DFT (PBEsol) gives Cu2Ni2Zn4SiGe in P2/m a compression modulus of 132 GPa.

DFT (PBEsol) gives TaW3Mo4Ru4Pt4 in Immm a compression modulus of 312 GPa.

DFT (r2SCAN) predicts that Li4S3Se3Si2 in P1, No. 1 has a compression modulus of 36 GPa.

SevenNet-0 (machine-learned potential) gives C2NTaZr2 in P3m1, No. 156 a compression modulus of 263 GPa.

rVV10 predicts that Se12Ta7 in C2/m, No. 12 has a compression modulus of 61 GPa.

PET-MAD-S 1.6 (machine-learned potential) predicts that Cu5RuTi6 in Cmm2, No. 35 has a compression modulus of 128 GPa.

PET-OMat-S (machine-learned potential) gives CuInS2SeSr in Cmc21, No. 36 a compression modulus of 44 GPa.

PET-OMAD-S (machine-learned potential) predicts that MoRe2Ti5 in Pmm2, No. 25 has a compression modulus of 153 GPa.